Simulation summary

Al(N(CH3)2)2(acac) adsorbed on Al-terminated θ-CuAl2(001), acac: acetylacetonate | rev-vdW-DF2 | longest C-O bond length within the adsorbate 1.51 Å | longest Al-N bond length within the adsorbate 1.96 Å | longest C-N bond length within the adsorbate 1.50 Å
TaCp(CO)2 adsorbed on N-terminated ε-TaN(10-11) | rev-vdW-DF2 | longest C-O bond length within the adsorbate 1.34 Å
Al(acac)(CH3) adsorbed on Rh(211), acac: acetylacetonate | rev-vdW-DF2 | longest C-O bond length within the adsorbate 1.36 Å
Rh(CH₂CHCH)(CO)₂ on Si-terminated MnP-type RhSi(011), axes b < a < c | rev-vdW-DF2 | longest C-O bond length within the adsorbate 1.18 Å
Ru(dmbd)(CO)3 adsorbed on Ru(0001), dmbd: 2,3-dimethylbutadiene | rev-vdW-DF2 (remark: a ligand is bound by another atom than usual; some starts fell apart, so it may be short-lived) | longest C-O bond length within the adsorbate 1.25 Å
Co(cyclo[CCHCHCHCH])(CO)2 adsorbed on Co/Si-terminated CoSi(100) | rev-vdW-DF2 (remark: some starts fell apart, so it may be short-lived) | longest C-O bond length within the adsorbate 1.18 Å
Al(N(CH3)2)2(acac) adsorbed on Al-terminated RuAl(100), acac: acetylacetonate | rev-vdW-DF2 | longest C-O bond length within the adsorbate 1.51 Å | longest Al-N bond length within the adsorbate 1.98 Å | longest C-N bond length within the adsorbate 1.49 Å
Rh(acac)(CO)2 adsorbed on Al/Rh-terminated RhAl(110), acac: acetylacetonate | rev-vdW-DF2 | longest C-O bond length within the adsorbate 1.38 Å | longest Rh-C bond length within the adsorbate 2.02 Å
Mo(NH₂)(CO)₃ on Mo/N-terminated β-Mo₂N(001) | rev-vdW-DF2 | longest C-O bond length within the adsorbate 1.36 Å | Mo-N bond length within the adsorbate 2.23 Å
Al(CH₃CH(CH₂)CH₃)2(2,4-pentanedionate) adsorbed on a (110)-oriented NiAl substrate with a mixed Al/Ni terminating layer, acac: acetylacetonate | rev-vdW-DF2 | longest C-O bond length within the adsorbate 1.47 Å
IrCp(CO)2 adsorbed on Si-terminated IrSi(011) (axes b < a < c) | rev-vdW-DF2 | longest C-O bond length within the adsorbate 1.19 Å
MoCp(CO)2(NO) adsorbed on Mo(110) precovered with 1.7 (Cp) per nm², 1.75 nm² cell | rev-vdW-DF2 (remark: an adsorbed state may be short-lived; it may split as it lands) | longest C-O bond length within the adsorbate 1.36 Å | Mo-N bond length within the adsorbate 2.01 Å | N-O bond length within the adsorbate 1.49 Å
Co(CH2CHCH)(CO)3 adsorbed on Al/Co-terminated CoAl(110) | rev-vdW-DF2 (remark: the program warned about an electronic state; some starts fell apart, so it may be short-lived) | longest C-O bond length within the adsorbate 1.19 Å
Mo(CO)5 adsorbed on Si-terminated Mo3Si(110) | rev-vdW-DF2 (remark: a bond is so stretched that an adsorbate may be little more than its pieces) | longest C-O bond length within the adsorbate 1.28 Å